r2SCAN+rVV10 run on hydroxyl-covered monoclinic HfO2(001) with 7.6 bridged OH groups per nm², band of the antisymmetric Hf-O stretch of O bonded to three Hf (mixed with the skeletal bend at Hf bonded to three Cl and three O; the lower in wavenumber of 2 such; one mode per cell) at the reacting site before the step O-H* + O-HfCl3* → (O)2HfCl2* + HCl (earlier: HfCl4 binds at O-H and loses Cl as HCl; one surface proton had also moved), simulation cell of 1.1 nm² (remark: such values missed their lab check in r2SCAN+rVV10; less sure, as it couples to atoms that were held) finished: harmonic frequency ω = 597 cm⁻¹
HSE run on V_O–H complex near the a-ZrO2/a-Al2O3 interface, 5.4 Å into the a-ZrO2 from interface 1 (remark: one site in one model; a lower structure may be missing; the passivant doesn't stay bonded at the defect; includes a wider rearrangement of the stack; not checked against measurements) finished: energy released on binding a free H atom, with the Fermi level at the valence-band maximum of amorphous ZrO2 = 5.39 eV, hydrogen binding energy (positive when bound, relative to the free atom) for a midgap Fermi level in amorphous ZrO2 = 2.85 eV
PBE0-D3(BJ)/SMD//B3LYP-D4 run on the aqueous cleavage of the W-O bond of WO2(OH)-OWO2OH (a cluster model of WO3) by HF2⁻ with NH4⁺, 3 further explicit waters, etchant at 1 mol/L, its parts already together, a path on which the metal first binds the new group (remark: this method missed its lab check; the vibrations don't confirm a saddle; includes the metal's uptake of water; the metal may hold too few waters; forms with a further bridge, which can be much lower, were left out) finished: G(TS3, W-O breaking) − ΣG(isolated reactants) at 25 °C = -33.9 kJ/mol
r²SCAN run on wz-GaN:Ca,Sn with 8.33% Ca and 8.33% Sn as percentages of all cation sites, zero stress, single Ga40Ca4Sn4N48 SQS, lowest-energy unconstrained switching path found, 48 f.u. reversed (remark: not checked against measurements) finished: transition-state energy for polarization switching, relative to the initial polar state = 92.8 meV per formula unit
r²SCAN run on a-In–Ga–Zn–O with cation ratio In:Ga:Zn = 5:1:6, Zn atom (bonded to 5 O; 3.99 Å from the defect) at an O vacancy holding one H (charge -1; as H on metal; the missing O was bonded to 4 Zn; nearest metals Zn at 1.8 Å, Zn at 1.9 Å, Zn at 2.1 Å, Zn at 2.1 Å and Ga at 3.5 Å) (remark: such values missed their lab check; a learned potential made the glass; it may ionize in a larger cell; metals trap two of the electrons, and in HSE06 such forms are almost never as stable as charge +1) finished: electric quadrupole interaction constant C_Q(⁶⁷Zn) = 20.1 MHz, electric field gradient asymmetry parameter = 0.67
HSE run on InGaZnO4 in P2/m, Ga on Zn's site next to Li on Zn's site, Ga and Zn ordered in rows, charge +1, spin 1/2, about C1 symmetry, nucleus: Zn with 4 O at 1.96 to 2.04 Å, 2.04 Å from the atom with the most spin (remark: the isotropic part lacks core polarization) finished: ⁶⁷Zn isotropic hyperfine interaction A_iso = -13.6 MHz, b(⁶⁷Zn) (hyperfine convention A∥ = a + 2b) = -0.71 MHz
r²SCAN run on GaN, F_i–P_N pair, total magnetic moment 0 μB for q = +3 and 1 μB for q = +2, metastable configuration at q = +2 (remark: it has rearranged away from the named sites; one charge is never the lowest (negative U); from an extrapolated curve; such barriers missed their lab check, and real ones can be far lower) finished: classical barrier to electron trapping by the defect in charge state +3, from configuration-coordinate curves = 0.03 eV, E_b (Marcus), electron capture, q = +3 = 0.04 eV, hole capture barrier from Marcus theory (initial charge state +2) = 0.14 eV
r²SCAN run on Si, Ni_Si (remark: may be far off, from a poor partition) finished: net atomic charge of Ni from Bader analysis, defect charge state +1 = -0.52 e